DFT results

According to DFT-PBEsol, BaAgSn3 (space group #107) (remark: without LO-TO splitting) has a highest zone-center phonon of 167 cm-1.
According to PET-MAD-S 1.6 (machine-learned potential), ScTi4Cu (space group #123) (remark: doubtful: it relaxed to a cell whose proportions differ from the given one's by over 8%) has a bulk modulus of 89 GPa.